Simulation summary

With PBEsol+D3, we obtain for In2 P1 S6 Sb1 in Pmn21 a directionally averaged hole effective mass (harmonic mean) of 1.074 mₑ. With GLLB-SC, we obtain for BaMg2SbBi in P3m1 a directionally averaged hole effective mass (harmonic mean) of 0.231 mₑ. With GGA-PBEsol, we obtain for AgZnVS3O in P1 (remark: doubtful) a directionally averaged hole effective mass (harmonic mean) of 0.982 mₑ. With GGA-PBEsol, we obtain for H6 K2 O6 Si1 in R-3 (remark: doubtful) a directionally averaged hole effective mass (harmonic mean) of 4.595 mₑ.